crystal  space group  case  functional  remark  result
gaseous TiBr3  -  name: titanium tribromide  binary-encounter-Bethe (BEB) theory on G0W0 levels//ωB97X-D3(BJ)  not checked against measurements  electron-impact ionization rate coefficient (Maxwellian electrons, kT = 2 eV) 4.7e-16 m³/s; electron-impact ionization rate coefficient (Maxwellian electrons, kT = 3 eV) 4.1e-15 m³/s; electron-impact ionization rate coefficient (Maxwellian electrons, kT = 5 eV) 2.7e-14 m³/s; electron-impact ionization rate coefficient (Maxwellian electrons, kT = 10 eV) 1.3e-13 m³/s
F-43m ZnTe host with phosphorus incorporated at 1.56% of the tellurium lattice positions (2.8×10²⁰ cm⁻³)  -  neutral dopant repeated periodically, cell clamped at the dopant-free r2SCAN+rVV10 lattice, SO coupling ignored  TASK on r2SCAN geometries  the same calculation in HSE06 missed its lab check  rise of the absorption edge 0.175 eV; optical effective mass of the holes 0.520 m_e; unscreened plasma energy 0.858 eV
Rh2Si  Pnma  Co2Si-type structure, axes b < a < c, in tension along [010], other stresses relaxed  r2SCAN  past the first instability in r2SCAN  true tensile stress (at 20% tensile strain) 19.5 GPa
β-Si3N4(0001) with surface densities of 6.0 nm⁻² for NH2 and 6.0 nm⁻² for NH  -  band of the wag of NH2 bonded to Hf (mixed with the bend of NH bonded to Hf and Si; one mode per cell) at the reacting site after the step N-H* + N-Hf(NH2)3* → (N)2Hf(NH2)2* + NH3 (earlier: HfCl4 binds at N-H and loses Cl as HCl, then NH3 replaces the grafted group's Cl with NH2, releasing HCl (three times)), 1.5 nm² supercell  PBEsol  not checked against measurements; the product may have lower forms; less sure, as it couples to atoms that were held  infrared intensity (per cell, field normal to the surface) 1.7 km/mol